Calculated properties

Formula; Space group; Theory; me* (lightest direction) [mₑ]; Electron effective mass along the heaviest direction [mₑ]; DOS effective mass md* of the conduction band [mₑ]; NC (300 K) [per cm³]; Hole mass [mₑ]; Smallest eigenvalue of the hole effective mass tensor [mₑ]
trigonal Sb4SiTe7; #164; HSE06+SOC; 0.077; 1.4; 0.14; 1.3e+18; 0.071; 0.050